Within DFT-r2SCAN, V_{Se}[0] (next to 1 Pt and 2 Te) in a sheet of PtTeSe4 (36-atom cell) is found to have a thickness t measured between outermost atomic centres of 3.510 Å, a mean radial shift ⟨Δr⟩ of the defect's first neighbours (negative if inward) of -0.143 Å and a largest displacement magnitude among host-lattice atoms of 0.794 Å. Within DFT-PBEsol, a (001) film of CaPtH4 (about 10 Å thick (on the ordered crystal's own axes), with Br for the outermost H) is found to have a thickness t measured between outermost atomic centres of 11.68 Å and a first-neighbor distance from a substitutional site to the film's host atoms of 2.664 Å. Within r2SCAN+rVV10, a two-dimensional structure of Ge2SeTe [Pmc2_1] (2 layers) is found to have a thickness t measured between outermost atomic centres of 8.828 Å and an average interlayer spacing of 6.041 Å. Within DFT-PBEsol, a (010)-cut slab of CdNiF4 (about 10 Å thick ({110} on the underlying tetragonal axes), with H for the outermost F) is found to have a thickness t measured between outermost atomic centres of 8.729 Å and a first-neighbor distance from a substitutional site to the film's host atoms of 1.781 Å. A sheet of BSe [Fmm2] (2 layers) was studied in HSE06+D3 (remark: doubtful: the cell may not be fully relaxed), where its thickness t measured between outermost atomic centres equals 10.76 Å and its average interlayer spacing equals 7.196 Å. Within DFT-r2SCAN, Bi_{Te} (next to 2 Hf and 1 Zr) in a sheet of HfZrS2Te2 (8.33% Bi) is found to have a thickness t measured between outermost atomic centres of 3.867 Å, a mean dopant-site bond length (CN = 3) of 3.058 Å and a change in the in-plane area per atom of -0.945 %. Within DFT-HSE06, Te_{S} (site 1 of 3) in a sheet of Pt2S3Se (5.56% Te) is found to have a thickness t measured between outermost atomic centres of 2.907 Å, a mean dopant-site bond length (CN = 3) of 2.614 Å and a change in the in-plane area per atom of 1.059 %. Within DFT-r2SCAN, Fe substituting for Mn in a sheet of MnS2 (25% Fe) is found to have a thickness t measured between outermost atomic centres of 2.642 Å, a mean dopant-site bond length (CN = 6) of 2.306 Å and a change in the in-plane area per atom of -1.881 %.